formula  space group  system  method  remark  result
Cr1 O5 P1  -  N$_\text{P}$ defect in a sheet, substituted fraction x = 1/4  mBEEF  -  ionization energy 7.9 eV
ZrTi3O8  Cm  -  HSE06  -  mixing energy relative to TiO$_{2}$ and ZrO$_{2}$ in the C2/m structure 16.28 meV per atom
Cu3 F2 O2(010) slab  P2$_{1}$/c  9.0 Å slab  PBEsol  doubtful: the cell isn't fully relaxed  total magnetic moment per atom 0.1 μ_B/atom
Ca1 Fe4 O12 Sr3  Amm2  -  r2SCAN  -  lattice parameter along the a axis 7.602 Å; b-axis lattice constant 7.618 Å; cell parameter along the c axis 7.635 Å
Ru2Co3NiAl6  Pmmm  Ga substituting for Al (next to 6 Al, 4 Co, 2 Ni and 2 Ru), 1 in 12  PET-OMat-S (machine-learned potential)  -  ΔE$_{sub}$ 0.7 eV
Ba2 In1 P1 Pb1(010) slab  P2$_{1}$/m  7.1 Å slab  r2SCAN+SOC  -  E$_{vac}$ − E$_{F}$ 3.4 eV
Al3P2As  P-4m2  -  HSE06  -  calculated largest gap near E$_{F}$ 2.113 eV; calculated electronic gap between occupied and empty levels 2.113 eV
TiPtNi3Al5  P1  neutral Ni vacancy (next to 8 Al, 2 Ni and 2 Pt), 30-atom cell, from the pure elements  r2SCAN  -  ΔE$_{f}$ 1.1 eV
Pd10Au2SbAs  I4/mmm  -  HSE06  doubtful: it includes the strain energy of another functional's geometry  enthalpy of formation -0.4 eV per atom
Hf1 S4 Zr1  C2/m  isolated sheet, 1 layer thick  rev-vdW-DF2  -  calculated lowest direct bandgap 1.243 eV
VFe4Al3  P4/mmm  In substituting for Al (site 2 of 2), 1 in 12  r2SCAN  -  DOS within ~0.4 eV of E$_{F}$ 0.546 states/eV per atom; largest atomic spin magnetic moment 2.616 Bohr magnetons
W4AlIn3O16  P-1  -  CHGNet 0.3.0 (machine-learned potential)  -  volume 12 Å³/atom
Ag3 Sn1(100) slab  I4/mmm  6.3 Å slab  r2SCAN  -  specific surface energy 0.8 J m⁻²
Ca3 Ge2 La1(110) slab  Pmc2$_{1}$  8.5 Å slab  r2SCAN+D3(BJ)-ATM  doubtful: it includes the strain energy of another functional's geometry  specific surface energy 1.0 J m⁻²
MnPt3  P63/mmc  (0001) surface, 9.0 Å film  PBEsol+DMFT  -  largest paramagnetic-state d-shell local moment at long times 4.016 Bohr magnetons; maximum equal-time d-shell moment 4.109 Bohr magnetons
F6 Fe1 Y1  -  Co$_\text{Fe}$ defect in a sheet, 16.7% Co doping  HSE12  -  calculated largest gap near E$_{F}$ 4.818 eV; calculated electronic gap between occupied and empty levels 4.818 eV; net spin magnetisation per cell 29 Bohr magnetons; largest atomic spin magnetic moment 4.399 Bohr magnetons